DFT results

F in place of one Sc atom 2.6 Å below the Sc-terminated ScSi(010) surface, axes c < a < b, F relaxes off the site / RPBE on rescaled rev-vdW-DF2 geometries (remark: the same calculation in rev-vdW-DF2 missed its lab check on pure metals) / energy to replace one scandium atom with fluorine, referred to gaseous HF less half a molecule of H₂ and to solid scandium 2.49 eV / energy change on moving the impurity to this site from an equivalent site 4.8 Å below the surface -0.09 eV
Ru-site Cu in amorphous Ru₅₀Zr₅₀, avg. over sites / r2SCAN meta-GGA (remark: not checked against measurements; a learned potential made the glass) / E_sub (vs. bulk Cu and bulk Ru) 0.28 eV
Si in place of one Ru atom 0.2 Å below the Ru/Si-terminated CsCl-type RuSi(110) surface / RPBE on rescaled rev-vdW-DF2 geometries (remark: the same calculation in rev-vdW-DF2 missed its lab check on pure metals) / ΔE_sub (Si from Si(s), Ru to Ru(s)) 1.74 eV / energy change on moving the impurity to this site from an equivalent site 4.2 Å below the surface -1.60 eV
Si-terminated Mo₃Si(110) with one Mo atom 4.1 Å below the surface replaced by Hf / r2SCAN+rVV10 on rescaled rev-vdW-DF2 geometries (remark: the same calculation in rev-vdW-DF2 missed its lab check on pure metals) / ΔE_sub (Hf from Hf(s), Mo to Mo(s)) -0.17 eV
tantalum replacing one host atom in the outermost plane of the copper (110) surface / rev-vdW-DF2 (remark: this method missed its lab check on pure metals) / ΔE_sub (Ta from Ta(s), Cu to Cu(s)) 2.17 eV / energy change on moving the impurity to this site from an equivalent site 3.7 Å below the surface 0.98 eV
substitutional chlorine impurity on a host site 4.5 Å below the stepped (211) face of rhodium / r2SCAN+rVV10 on rescaled rev-vdW-DF2 geometries (remark: the same calculation in rev-vdW-DF2 missed its lab check on pure metals; the slab may have a lower magnetic state) / energy to replace one rhodium atom with chlorine, referred to gaseous HCl less half a molecule of H₂ and to solid rhodium 3.62 eV
Mg in place of one Si atom 0.4 Å below the Si-terminated NbSi2(10-12) surface / RPBE on rescaled rev-vdW-DF2 geometries (remark: the same calculation in rev-vdW-DF2 missed its lab check on pure metals) / ΔE_sub (Mg from Mg(s), Si to Si(s)) 0.62 eV / energy change on moving the impurity to this site from an equivalent site 4.1 Å below the surface -1.00 eV
In substituting for one Si atom at a depth of 4.2 Å in Si-terminated TaSi₂(10-12) / rev-vdW-DF2 (remark: this method missed its lab check on pure metals) / E_subst for In replacing Si, with μ(In) = E(InH₃, gas) − (3/2)E(H₂, gas) and μ(Si) = E(solid Si) per atom -0.14 eV